Calculated properties

Task: estimate the r2SCAN result for a Mn1 Pt2(102) slab [P4/mmm, #123].
Answer: surface energy σ 1.89 J/m^2

Q: What does PBEsol give for an Al3 Pt2 Si1(111) slab [Pn-3m, #224]?
A: The surface energy σ is 1.33 J/m^2.

Task: estimate the r²SCAN+rVV10 result for a Ga1 Se1(001) slab [Pmn21, #31] (remark: may be polar).
Answer: surface energy σ 0.71 J/m^2

Q: What does r2SCAN give for a B2 Co2 Ni1(111) slab [Cmmm, #65]?
A: The surface energy σ is 2.11 J/m^2.

Q: What does r2SCAN give for an Al1 Fe2 Ga1(101) slab [Pmmm, #47]?
A: The surface energy σ is 1.49 J/m^2.

Task: estimate the r2SCAN result for the (112) surface of FeGe2 [I4/mcm].
Answer: surface energy σ 1.17 J/m^2

Q: What does r2SCAN give for a Ba2 Fe1 Mn1 O12 Sr2 Ta1 W1(0001) slab [R3, #146]?
A: The surface energy σ is 1.09 J/m^2.

Q: What does r2SCAN give for a Ca1 H4 Y1(201) slab [P4/mmm, #123]?
A: The surface energy σ is 0.77 J/m^2.

Task: estimate the r2SCAN result for an As1 Ga1 Mn2 O3 Sr1(100) slab [I4mm, #107].
Answer: surface energy σ 0.75 J/m^2

Task: estimate the r²SCAN+rVV10 result for a Po2 V1(201) slab [C2/m, #12] (remark: perhaps lowered by a distortion).
Answer: surface energy σ 0.57 J/m^2

Task: estimate the PBEsol result for a Hf2 Ti5(11-20) slab [R-3m, #166].
Answer: surface energy σ 2.08 J/m^2

Task: estimate the r2SCAN result for a Mn1 Ru1 Tc3 V3(10-10) slab [R-3m, #166].
Answer: surface energy σ 3.10 J/m^2